{"compound": "the reaction CH3OH* → CH3O* + H* on Rh(111) precovered with 1.9 (Cp) per nm²", "system": "1.57 nm² cell", "method": "harmonic transition-state theory on RPBE//rev-vdW-DF2", "log10(kf/s⁻¹) at 200 °C": 3.5, "log10(kf/s⁻¹) at 300 °C": 4.9, "log10(kf/s⁻¹) at 400 °C": 5.9, "log10 kb (s⁻¹ per site, unit coverages) at 300 °C": 7.7}